First-principles data

extra hydrogen atom in an interstitial position near the SiO₂/SiC(11̄00) boundary (4H polytype), 2.9 Å into the 4H-SiC from interface 1, bonded to 1 C + 1 Si at charge +1, bonded to 3 Si at charge -1 by HSE (remark: one site in one model; its depth differs with its charge; this method missed its lab check) -> (+1/-1) charge transition level above the VBM of 4H-SiC 1.90 eV, depth of the +1/-1 charge transition level below the conduction band edge of 4H-SiC 1.24 eV, E_t − E_v (+1/-1), a-SiO₂ 4.05 eV, E_C − E_t (+1/-1, a-SiO₂) 3.42 eV